{"compound": "NaLi3Zn2Ge2Se8", "space_group": "P1", "method": "PBEsol", "mean interatomic distance between sodium and its 4 nearest neighbouring atoms [Å]": 2.819}
{"compound": "Na2ZnGeSe4", "space_group": "Pc", "method": "PBEsol", "mean interatomic distance between sodium and its 4 nearest neighbouring atoms [Å]": 2.957}